DFT results

amorphous oxide with a metal composition of In:Ga:Zn = 3:1:1, O atom (bonded to 1 In, 1 Ga and 1 Zn; to 1 In and 2 Ga without the defect; 2.32 Å from the defect) at an O vacancy (charge +2; the missing O was bonded to 2 In, 1 Ga and 1 Zn; nearest metals Zn at 2.1 Å, In at 2.5 Å, In at 2.5 Å, Ga at 2.7 Å and In at 3.5 Å) by LAK on r²SCAN geometries (remark: such values missed their lab check; a learned potential made the glass; includes a lasting rearrangement of the glass) -> C_Q(¹⁷O) 4.38 MHz
α-quartz SiO2(10-10) with 7.6 vicinal silanols per nm², reaction O-H* + HfCl4 → O-HfCl3* + HCl (first ligand exchange), 1.31 nm² slab cell by ωB97M-V//r²SCAN+rVV10 (remark: r2SCAN+rVV10 missed its lab check on barriers; a lower path may exist) -> activation barrier relative to the adsorbed state 0.70 eV, apparent barrier referenced to separated reactants -0.36 eV, reverse barrier from the adsorbed products 0.02 eV, overall energy barrier including desorption (largest rise from any state to a later one) 0.70 eV
gaseous COS, name: carbonyl sulfide by PBE0-D3(BJ)//ωB97X-D3(BJ) (remark: not checked against measurements; the ion is at best metastable) -> adiabatic electron affinity (AEA) 0.05 eV, anion vertical electron detachment energy (VEDE) 1.56 eV
amorphous oxide with a metal composition of In:Ga:Zn = 1:1:2, O atom (neighbours Ga at 1.87 Å (which has 4 O), Zn at 1.92 Å (3 O), Zn at 2.03 Å (4 O), In at 2.52 Å (6 O); 3.32 Å from the defect) at an O vacancy (charge +1; the missing O was bonded to 2 In and 2 Zn; nearest metals Zn at 1.7 Å, In at 2.3 Å, In at 2.8 Å, Zn at 3.1 Å and Ga at 3.1 Å) by LAK on r²SCAN geometries (remark: a learned potential made the glass; it may ionize in a larger cell; this form is never the stable one in HSE06) -> s-orbital spin population in the atom's PAW sphere 0.011 electrons, p component of the local spin magnetization in the PAW sphere 0.074 electrons